Computed values

formula & system & functional & remark & result \\
\hline
Al(EtCp)(CH3) adsorbed on Al/Co-terminated CoAl(110) & - & rev-vdW-DF2 & - & d(Al_ads–Co_surf), shortest 2.44 angstrom; d_min(Al_ads-Al_surf) 2.54 angstrom; d(C_ads–Co_surf), shortest 2.06 angstrom; d(C_ads–Al_surf), shortest 2.23 angstrom; length of the longest Al-C bond within the adsorbed species 2.25 angstrom; d_max(C-C) within the adsorbate 1.52 angstrom \\
AlEt3 adsorbed on bare CoSi2(111), ending in a Si-Co-Si trilayer & molecularly adsorbed at 0.91 per nm² & vdW-DF2 & at best metastable, as a reacted form is lower in r2SCAN+rVV10 & length of the shortest adsorbate-to-surface Al-Co bond 2.62 angstrom \\